Calculated properties

Crystal, Symmetry, Theory, Remark, net spin moment [μB/atom]
tetragonal MgRuO₄, No. 109, r2SCAN, the magnetic order is undecided, 0.33